crystal  system  theory  shortest Sn-Ru distance [Å]  Bader charge of the Sn solute [e]  expansion normal to the boundary, relative to the clean one [Å]
Sn guest atoms at the symmetric (101̄3)[12̄10] tilt boundary of hcp Ru  substituting for Ru, 1.5 solute atoms per nm²  r2SCAN  2.78  0.58  0.06